Within r²SCAN, Pt8Cu2In (C2/m) is found to have a permittivity at 633 nm (ε1) of -15 and a permittivity at 633 nm (ε2) of 28.
RbH2Cl (Pmmn) was studied in r²SCAN+rVV10, where its hole mass (along b) equals 3.5 m_e, its hole mass (along a) equals 4.2 m_e and its hole mass (along c) equals 12 m_e.
SrK$_4$Br$_6$ (R$\bar{3}$c, No. 167) was studied in r²SCAN+SOC, where its valence spin splitting equals 0.00 meV, its valence spin splitting coefficient α equals 0.00 eV Å, its conduction spin splitting equals 0.00 meV and its conduction spin splitting coefficient α equals 0.00 eV Å.
MnMg$_{14}$SrO$_{16}$ (Pmmm, No. 47) was studied in r²SCAN+U, where its largest spin moment within a sphere equals 4.02 μB.